Compound	Symmetry	Functional	Remark	Minimum optical phonon frequency ω_min at the Γ point (imaginary modes negative) [cm^-1]
Co₂Ga₃Ni	P3̄m1, No. 164	DFT-r2SCAN	doubtful	83.54
Al₄Mg₂Sr₃	C2/m, No. 12	DFT-PBEsol	-	35.10
N₄VZr₄	I4/m, No. 87	PET-OMat-S (machine-learned potential)	-	128.5
Ca2Pd6Sb	C2/m	PET-MAD-S 1.6 (machine-learned potential)	-	63.74
I₂Pb₃S₂	C2/m, No. 12	DFT-PBEsol	-	35.52
AlCo₂Cu₂	I4/mmm, No. 139	EAM (force field)	-	134.7
CoNi₂Si₃V₃	P3m1, No. 156	DFT-PBEsol	-	87.29
Au₃BiSn₃	R3̄, No. 148	SevenNet-l3i5 (machine-learned potential)	doubtful: it relaxed to a cell whose proportions differ from the given one's by over 8%	21.13
Na₂P₂Th	P3̄m1, No. 164	DFT-PBEsol	-	124.7
AuCu2NiSn2	C2/m	SevenNet-l3i5 (machine-learned potential)	-	21.09
ScBi2AlO6	P21/c	MACE-MPA-0 (machine-learned potential)	-	19.25
AlAs₃In₅Sb₃	Amm2, No. 38	DFT-PBEsol	-	16.88
YInSe3	P21/m	DFT-PBEsol	-	20.43
Ge₂La₂OY₂	I4/mmm, No. 139	DFT-PBEsol	-	78.17
Co₃Ni₂Pt	C2/m, No. 12	EAM (force field)	-	91.89
F₆Fr₂RhTl	Fm3̄m, No. 225	DFT-PBEsol	-	45.18
La2InGa	Fm-3m	PET-OMat-S (machine-learned potential)	-	97.28
Au₂CaSr₂	P4/mbm, No. 127	MACE-MPA-0 (machine-learned potential)	-	33.23
AgAlZr	I4mm, No. 107	EAM (force field)	-	108.5
Cu₂GaNiSc₄	R3̄m, No. 166	DFT-PBEsol	-	69.25
CuLa₂Pd	Amm2, No. 38	PET-OMat-S (machine-learned potential)	-	67.63
Co₂GaGe	Fm3̄m, No. 225	DFT-PBEsol	-	189.3
GeNi₅	Cmmm, No. 65	DFT-PBEsol	-	165.3